We ran rev-vdW-DF2//r2SCAN+rVV10 on the removal of one surface atom as ZnCl2(g) on hydroxylated (0001) surface of wurtzite ZnO, bearing 5.6 bridging OH per nm², after uptake of 7.4 HCl per nm² (1.08 nm² supercell) (remark: not checked against measurements; a rebuilt layer, which a real surface needn't reach; an upper bound; the polar slab has an unscreened field) and found that its energy cost of removal at the easiest site found, with any ligands abstracted from the surface is 2.14 eV. When an isolated pair of neutral Kr and Hg atoms (lowest electronic state found, relative to the separate atoms) is calculated with scalar-relativistic ωB97M-V (remark: not checked against measurements), the interaction energy ΔE_int at 2.4 Å is 1.785 eV, the interaction energy ΔE_int at 2.6 Å is 0.961 eV, the interaction energy ΔE_int at 2.8 Å is 0.502 eV, the interaction energy ΔE_int at 3 Å is 0.248 eV, the interaction energy ΔE_int at 3.25 Å is 0.087 eV and the interaction energy ΔE_int at 3.5 Å is 0.018 eV. We ran transition-state theory on optB88-vdW//r2SCAN+rVV10 on the reaction Mo(CO)6 → Mo(CO)5* + CO at a full inhibitor layer of butanoic acid (bound by nPrCOOH + OH* → C4H7O2* + H2O; 4.5 per nm²), less one molecule per cell, on a-Al2O3 with an OH site density of 7.2 sites/nm² (1.11 nm² surface unit cell, gas-phase pressure of 10 Pa) (remark: not checked against measurements; an unconfirmed saddle; one patch of a glass that a learned potential made; the reference layer relaxed to a lower form; the slab has a lower form; with estimated vibrations) and found that its log10(r_net / s⁻¹) per site at 150 °C, competing reactions neglected is -13.9, its log10(r_net / s⁻¹) per site at 250 °C, competing reactions neglected is -11.3 and its log10(r_net / s⁻¹) per site at 350 °C, competing reactions neglected is -9.7. We ran HSE06 on r2SCAN geometries on a Zn atom (bonded to 5 O; to 4 O without the defect; 3.98 Å from the defect) at an O vacancy (charge +2; the missing O was bonded to 2 In and 1 Zn; nearest metals In at 2.2 Å, In at 2.5 Å, Zn at 2.7 Å, Ga at 3.4 Å and Ga at 3.5 Å) in amorphous In-Ga-Zn oxide (In:Ga:Zn = 1:3:2) (remark: such values missed their lab check; a learned potential made the glass; includes a lasting rearrangement of the glass) and found that its ⁶⁷Zn quadrupole coupling C_Q (eQV_zz/h) is -19.6 MHz. We ran DD-PBE0 on HSE06 geometries on W on Hf's site in monoclinic HfO2 (P21/c) (charge -1, spin 3/2, about C1 symmetry, nucleus: O with 3 Hf at 2.12 to 2.26 Å and 1 W at 2.22 Å, 2.22 Å from the atom with the most spin) and found that its isotropic part of the ¹⁷O hyperfine tensor is -2.98 MHz, its anisotropic ¹⁷O hyperfine coupling constant b (A∥ = a + 2b) is 1.51 MHz, its eQV_zz/h at the ¹⁷O nucleus is -0.98 MHz and its spin density integrated over the atom's Voronoi cell is 0.078 electrons. We ran RPBE//rev-vdW-DF2 on the reaction cyclo[C(CHCH)CHCHCHCH]* → cyclo[C(CHC)CHCHCHCH]* + H* on Ir(111) (remark: not checked against measurements) and found that its reaction energy with each species adsorbed separately is 0.09 eV. When the gas-phase dissociative ionization e⁻ + SnH2(C2H4) → SnH2 + C2H4⁺ + 2 e⁻ is calculated with PBE0-D3(BJ)//ωB97X-D3(BJ) (remark: not checked against measurements), the thermochemical reaction threshold ΔE(0 K) is 10.85 eV. When the oxidation of the Ge–Si bond in the SiGe cluster model Ge(OH)3-SiH3 by HO2⁻ in water (with 3 extra water molecules treated explicitly, 1 mol L⁻¹ etchant, oxidation via a multistep mechanism) is calculated with ωB97M-V/SMD//B3LYP-D4 (remark: this method missed its lab check), the free energy of the pre-reaction complex with respect to the isolated reactants at 25 °C is -0.7 kJ mol⁻¹, the Gibbs free energy of the first transition state (Si-O bond formation) relative to the separated reactants at 25 °C is 13.6 kJ mol⁻¹, the G(INT1) − G(separated reactants) at 25 °C with the bond intact is -2.6 kJ mol⁻¹, the ΔG(isolated reactants → transition state 2) for cleavage of the Ge–Si bond at 25 °C is 3.9 kJ mol⁻¹, the G_IM2 − ΣG(isolated reactants) at 25 °C (bond-cleaved intermediate with the vacated site unoccupied) is -58.7 kJ mol⁻¹ and the G(TS3) − ΣG(isolated reactants) for Si–O bond making with H transfer at 25 °C is -22.6 kJ mol⁻¹. We ran r2SCAN on r2SCAN+rVV10 geometries on a C atom (bonded to H and 2 C; the highest in binding energy of 3 such; one of 2 alike) of gaseous phenol (molecule in vacuo) and found that its C Bader charge (ground state) is -0.14 e, its net Bader charge of the core-ionized carbon atom, core-hole charge included is -1.20 e and its range (max − min) of C 1s shifts over like atoms in the initial-state approximation is 0.05 eV. We ran hybrid DFT (HSE06) on a pair made of a B-for-Si substitution and a B-for-Si substitution (B(Si)–B(Si)) in 4H-silicon carbide (most stable configuration of each charge state) (remark: not checked against measurements) and found that its Ω_rel at q = 0 is -9.7 Å^3, its slope of the defect formation energy versus biaxial strain in the (001) plane (tensile positive) for charge state 0 is 253 meV/%, its dE_f/dε for uniaxial stress ∥ [100] (ε > 0 in tension, q = 0, min. over orientations) is 43 meV/% and its rate of change of the formation energy with uniaxial-stress tensile strain along [100], q = 0, highest value over orientations is 139 meV/%. When the transition state of the gas-phase oxygen transfer Ru(PhEt) + N2O → RuO(PhEt) + N2 (triplet path, step 1 of 2; PhEt: ethylbenzene) is calculated with ωB97X-D3(BJ), the magnitude of the imaginary wavenumber is 67 cm^-1, the Ru–N bond length (additional bond between the reactants) is 2.05 Å, the Mayer bond index of the additional Ru–N bond joining the two reactants is 0.56, the Σq_Hirshfeld (atoms of reactant 1) is 0.45 e and the excess of spin-up over spin-down electrons on the first reactant's atoms is 1.11. When one Xe atom in carbon-doped oxide (SiCOH) with one CH3 per Si (amorphous Si22C22O33H66 model) (at the top of the barrier in one periodic cell's bottleneck, closest contact 2.77 Å between Xe of the gas and H of the glass, opening centred 1.92 Å from the nearest atom of the undisturbed structure) is calculated with r2SCAN+rVV10 (remark: the glass is a bond-switching model), the highest harmonic frequency of the guest (host atoms fixed) is 80 cm^-1 and the harmonic vibrational frequency of the guest's 2nd highest mode with the glass atoms frozen is 70 cm^-1. When AlIr (Pm-3m, no. 221) (Al-rich by 0.2 at.%) is calculated with PBEsol + dilute-defect thermodynamics (remark: the same calculation in r2SCAN missed its lab check on diffusion in compounds; pairs of vacancies form at almost no cost in this crystal; a lower path may exist), the effective E_a of diffusion by the divacancy mechanism at 300 °C, sum of formation and migration energies is 3.34 eV and the Arrhenius activation energy of diffusion by Al interstitials at 300 °C, including defect formation and migration is 8.78 eV. We ran detailed balance with unit sticking on rev-vdW-DF2 on CH3CH2CH3* on Si-terminated Mo3Si(110) (remark: this method missed its lab check on binding energies) and found that its base-10 logarithm of the desorption rate constant in s⁻¹ at 200 °C is 11.7, its base-10 logarithm of the desorption rate constant in s⁻¹ at 300 °C is 12.3 and its base-10 logarithm of the desorption rate constant in s⁻¹ at 400 °C is 12.6. We ran DFT (r2SCAN) on an O atom (bonded to 1 Ga and 2 Zn; 3.85 Å from the defect) at an O vacancy (charge +2; the missing O was bonded to 1 In and 3 Zn; nearest metals Zn at 2.2 Å, In at 2.4 Å, Zn at 2.8 Å, Ga at 3.0 Å and Zn at 3.0 Å) in amorphous In-Ga-Zn oxide (In:Ga:Zn = 1:3:6) (remark: such values missed their lab check; a learned potential made the glass) and found that its C_Q (e²qQ/h) of ¹⁷O is 5.29 MHz and its quadrupole asymmetry parameter η is 0.29. We ran HSE06 on r2SCAN geometries on Ni on Si's site at the 30° Shockley partial in Si (Fd-3m) (Burgers vector 1/6⟨112⟩, line along ⟨110⟩, glide plane (111), core structure: glide set, with its core atoms paired along the line, one defect per 15.4 Å of line) (remark: not checked against measurements) and found that its lowest-formation-energy charge state in the dislocation core, E_F at midgap is 0.00 e, its ground-state charge of the defect in bulk material away from the dislocation, E_F at the middle of the band gap is -1 e, its core-site defect level (0/-1) above bulk E_v is 0.60 eV, its core-site defect level (-1/-2) above bulk E_v is 0.95 eV, its ε(+1/0) − E_VBM in the bulk is 0.12 eV and its ε(0/-1) − E_VBM in the bulk is 0.57 eV.